Formula  Symmetry  Case  Theory  Result
wurtz-stannite Ag2CdSiS4  -  (010)-plane biaxial strain: +1.6%, cell clamped out of plane  r2SCAN  lowest ω_opt(Γ) (< 0 if imaginary) 33.90 1/cm
TiPt2S2Se4  #156  2 GPa  r²SCAN+D3(BJ)  change in cell volume -5.495 %
MgPt5As  #123  -  HSE06  lowest ω_opt(Γ) (< 0 if imaginary) 75.08 1/cm
TaTiCo4Al4  Cmmm  -  HSE06  magnetic moment per atom 0.67 Bohr magnetons per atom